Computed values

Hg2Cd3SeTe4 (space group No. 160), -1.6% (10-10) biaxial strain by r2SCAN => mean atomic volume 34 A^3/atom
Na3ClF2 (space group No. 164) by B1WC => lowest optical-branch frequency at the BZ center (negative for an imaginary mode) 104.8 cm⁻¹
Sn3Ge2S10 (space group No. 164) by rVV10 => calculated smallest direct gap 0.733 eV
AlPdPt2 (space group No. 69) by optB88-vdW => ΔEf -0.7 eV atom⁻¹